Formula; Space group; Functional; Remark; Result
tetragonal TlK₂PO₄; I-42m, #121; HLE16; doubtful; hole mass (harmonic mean over directions) 7.607 m_e
rhombohedral ZnMg₄Te₅; R3m, #160; TASK; -; hole mass (harmonic mean over directions) 0.499 m_e
tetragonal Be₂BaAs₂; I4/mmm, #139; EV93; -; hole mass (harmonic mean over directions) 0.178 m_e
monoclinic Sr₄O₂I₃Br; Cm, #8; LDA; doubtful; hole mass (harmonic mean over directions) 1.092 m_e
CdMg4S2Se3; R3m; r²SCAN+D3(BJ)-ATM; -; hole mass (harmonic mean over directions) 0.647 m_e
trigonal Ba₂TeCl₂; P-3m1, #164; WC; doubtful; hole mass (harmonic mean over directions) 1.602 m_e
monoclinic ScYNaKS₄; P2/m, #10; SOGGA; -; hole mass (harmonic mean over directions) 0.503 m_e
ZrCoAs; F-43m; LDA; -; "hole mass (harmonic mean over directions) 1.178 m_e; shear modulus (Hill average) 94.58 GPa; Young's modulus (Hill average) 241.2 GPa; elastic constant C11 319.4 GPa; elastic constant C12 108.8 GPa"
B5N4P; I-4; GFN1-xTB (tight binding); -; "hole mass (harmonic mean over directions) 0.814 m_e; shear modulus (Hill average) 267.5 GPa; Young's modulus (Hill average) 622.9 GPa; elastic constant C11 630.4 GPa; elastic constant C12 124.3 GPa"
Mg4BiPN6; Cm; PBEsol; doubtful; hole mass (harmonic mean over directions) 1.530 m_e
monoclinic Ag₂SrSiSTe₃; Cm, #8; r2SCAN; -; hole mass (harmonic mean over directions) 0.542 m_e
Y4GaN5; C2/m; r2SCAN; -; hole mass (harmonic mean over directions) 0.494 m_e
rhombohedral Cd₃MgSSe₃; R3m, #160; rev-vdW-DF2; -; hole mass (harmonic mean over directions) 0.260 m_e
rhombohedral Al₂PAs; R-3m, #166; PBEsol; -; "hole mass (harmonic mean over directions) 0.240 m_e; shear modulus (Hill average) 38.21 GPa; Young's modulus (Hill average) 97.25 GPa; elastic constant C11 128.3 GPa; elastic constant C12 44.85 GPa"
Li2InAlSe4; I-42m; r2SCAN; -; hole mass (harmonic mean over directions) 1.159 m_e
tetragonal Hf₂Sc₂O₅Se₂; I4/mmm, #139; MN15-L; -; hole mass (harmonic mean over directions) 0.556 m_e
trigonal Al₄SeS₃Cl₄; P3m1, #156; r²SCAN+D3(BJ); doubtful; hole mass (harmonic mean over directions) 1.373 m_e
monoclinic HgAg₂SiSeTe₃; Cm, #8; r2SCAN; -; "hole mass (harmonic mean over directions) 0.190 m_e; shear modulus (Hill average) 11.25 GPa; Young's modulus (Hill average) 30.48 GPa; Poisson's ratio (Hill average) 0.354; longitudinal speed of sound in a polycrystal 2.825 km/s; transverse speed of sound in a polycrystal 1.342 km/s"
rhombohedral Sc₂MgSiO₆; R3, #146; vdW-DF-C09; doubtful; hole mass (harmonic mean over directions) 2.012 m_e
trigonal Be₂HgMgTe₄; P3m1, #156; LDA; -; hole mass (harmonic mean over directions) 0.232 m_e
rhombohedral PtZnO₃; R3c, #161; PBEsol; -; "hole mass (harmonic mean over directions) 1.845 m_e; shear modulus (Hill average) 80.32 GPa; Young's modulus (Hill average) 214.0 GPa; elastic constant C11 353.7 GPa; elastic constant C12 187.5 GPa; elastic constant C13 168.6 GPa"
orthorhombic TiSi₄C₅; Imm2, #44; AK13; -; hole mass (harmonic mean over directions) 0.905 m_e
rhombohedral AlLuB₂O₆; R-3, #148; PBEsol; doubtful; hole mass (harmonic mean over directions) 1.272 m_e
Hf2Sn3S4Se6; P3m1; BEEF-vdW; -; hole mass (harmonic mean over directions) 0.291 m_e